crystal	symmetry	system	theory	remark	energy difference ΔE with respect to the Imm2 ordered configuration [meV/atom]
TiTaNbN3	C2/m	-	DFT-PBE	doubtful: it includes the strain energy of another functional's geometry	1.652
In2GaN3	Cm, no. 8	-	RPBE	-	14.41
In2Ga2AlN5	I-4m2, no. 119	-	GFN1-xTB (tight binding)	-	11.80
CdSn2Se2Te	C2/c	C2 order with 56% unlike pairs	SCAN	doubtful: it includes the strain energy of another functional's geometry	-5.735
TiWTaC3	C2/m, no. 12	-	DFT-PBE	doubtful: it includes the strain energy of another functional's geometry	3.994
LaLuAl2O6	Pmma, no. 51	Pmma order with 33% unlike pairs	r2SCAN+rVV10	doubtful: it includes the strain energy of another functional's geometry	5.480
GaAl2P3	Cm, no. 8	-	GFN1-xTB (tight binding)	-	1.884
In3AsSb2	Cm, no. 8	Cm order	DFT (LDA)	doubtful: it includes the strain energy of another functional's geometry	-0.002
BaSrZr2O6	P4/mmm, no. 123	P4/mmm order with 67% unlike pairs	rigid-ion Morse (force field)	doubtful: the cells may differ in a second way, such as a distortion that only some of them made, so their differences needn't come from the stated change	-0.547
In2GaAsSb2	C2, no. 5	C2 order with 56% unlike pairs	TPSS	doubtful: it includes the strain energy of another functional's geometry	8.651
MgZn2S3	Cm, no. 8	Cm order	DFT (LDA)	-	4.329
Ga2AlAs3	Cm, no. 8	-	DFT-PBEsol	doubtful: it includes the strain energy of another functional's geometry	-0.387
ordered Ta0.75Nb0.25N	C2/c, no. 15	-	DFT-PBE	doubtful: it includes the strain energy of another functional's geometry	-0.755
Ti2HfCN2	C2/c, no. 15	-	BLYP	doubtful: it includes the strain energy of another functional's geometry	-9.123
MgAl2ZrO6	Pmma, no. 51	Pmma order with 33% unlike pairs	MACE-MPA-0 (machine-learned potential)	-	29.98
TiWAl2Co2	P-4m2, no. 115	-	PET-OMat-S (machine-learned potential)	-	82.62